First-principles data

A surface Zn atom (bonded to 3 O, and to Cl of the adsorbate; 1.7 Å below the adsorbate-free surface's top heavy atom) beside reacted SiHCl3 (split into Cl2HSi (on O and Zn) and Cl (on Ga)) on bare amorphous InGaZnO4 (coverage 0.86 per nm²) was studied in r²SCAN on r²SCAN+rVV10 geometries (remark: one small patch, and a learned potential made the glass; other products may be lower), where its initial-state Bader charge of Zn (no core hole) equals 1.28 e and its net Bader charge of the core-ionized zinc atom, core-hole charge included equals 1.87 e.